Computed values

compound	symmetry	method	remark	energy of mixing ΔE_mix (reference states: Cs₂PdI₂Br₄ and Na₂PdI₂Br₄, both in space group I4/mmm) [meV per atom]
CsNaPdI₂Br₄	I-4m2, tetragonal	r2SCAN	doubtful: the cell and its end members may not have kept one structure	6.795